First-principles data

Within PBEsol, the point defect Co_Si in hexagonal Si2V (P6222, hexagonal) (remark: not checked against measurements; it's magnetic in only some functionals) is found to have a formation energy relative to that of Co's most stable site (extreme V-rich limit, where a native defect costs no energy) of 0.00 eV, a formation energy relative to that of Co's most stable site (extreme Si-rich limit, where a native defect costs no energy) of 4.22 eV and a formation energy relative to that of Co's most stable site (chemical potentials midway between their two extremes) of 1.56 eV.